First-principles data

| Crystal | Symmetry | System | Functional | Result |
|---|---|---|---|---|
| GeSi$_{3}$O$_{8}$ | P-4 | +3% uniaxial deformation along [100] | HSE06@PBE | calculated smallest valence-to-conduction band gap at the same k-point 7.028 eV |
| ZrHf$_{2}$S$_{2}$Se$_{4}$ | Cm | - | r²SCAN+D3(BJ) | volume per atom 24 Å³ per atom |